At the DFT (PBEsol) level, YIn2GaO6 (P-6m2, no. 187) (remark: without LO-TO splitting) shows a top zone-centre optical mode of 679 cm^-1.
According to HSE06 hybrid DFT, InB2AsSb2 (P3m1, no. 156) has a computed E_g of 0.00 eV.
According to LAK, Rb2CaCl2I2 (I4/mmm, no. 139) (at 4.5 GPa) has a volume of 32.8 Å³ per atom.
According to r2SCAN meta-GGA, half-Heusler ScPdBi has a volume of 22.7 Å³ per atom.
At the HSE06 hybrid DFT level, AuAlSnS4 (I-4) (on the lattice of AgAlSnS4) shows an average nearest-neighbour interatomic distance of 2.327 Å and a mean bond length between the Au site and its 4 nearest neighbours of 2.544 Å.
According to DFT (PBEsol), CaYGe2 (Amm2, no. 38) has a ΔH_f of -0.81 eV/atom.
According to DFT (PBEsol), Rb2Na3LiH6 (C2) has a CBM effective mass of 0.66 m_e.
At the vdW-DF-C09 level, Mg2Al2S2Se3 (P-3m1, no. 164) (-4.5% uniaxial strain along [1-100]) shows a computed min. direct gap of 1.443 eV.
According to WC, Cs2K3NaH4Br2 (Amm2) (remark: doubtful) has a m_h* (harmonic average over directions) of 2.316 m_e.
At the r2SCAN meta-GGA level, NaYIn2Br6 (R3, no. 146) (+5.4% shear strain between [0001] and [11-20]) shows an average nearest-neighbour interatomic distance of 2.888 Å, a minimum first-shell distance around Br of 2.766 Å and a d_max from Br to its first coordination shell of 3.491 Å.
At the DFT (PBEsol) level, Rb2AuH5 (I4mm, no. 107) (remark: without LO-TO splitting) shows a top zone-centre optical mode of 2035 cm^-1.
According to DFT (PBEsol), Hf3Rh6Zn2Ga (Immm, no. 71) (at 15 GPa) has a volume of 14.0 Å³ per atom.
At the DFT-LDA level, Ca2HgGe (Fm-3m) shows a lowest ω_opt(Γ) (< 0 if imaginary) of 73.10 cm^-1.
According to revTPSS, Sc3ZnC (P63/m, no. 176) has a density of states N(E) averaged over approximately E_F ± 0.2 eV of 0.722 states/eV per atom.
At the r2SCAN meta-GGA level, MgVPd2 (P4/mmm) shows a lattice parameter along the a axis of 2.820 Å, a lattice parameter c of 7.414 Å, a theoretical density of 8.112 g/cm^3 and an average nearest-neighbour interatomic distance of 2.701 Å.
At the HSE06 hybrid DFT level, Hf4O2AsTe (P-6m2, no. 187) shows a volume of 16.4 Å³ per atom.